When a vacancy of As in CuAu-I ordered InGaAs2 (space group P-4m2) (In and Ga in alternate (001) planes (the real alloy is mostly random), charge +1, atom: As with 2 Ga at 2.41 to 2.50 Å and 2 In at 2.64 to 2.67 Å, 4.0 Å from the defect) is calculated with r²SCAN ΔSCF (remark: such values missed their lab check; one k-point can split like atoms by about 0.3 eV), the ΔBE(As 3d) vs. defect-free bulk is 0.39 eV, the initial-state contribution to the As 3d core-level shift relative to the perfect crystal is 0.40 eV and the core-hole screening component of the arsenic 3d XPS chemical shift vs. the defect-free crystal is -0.01 eV.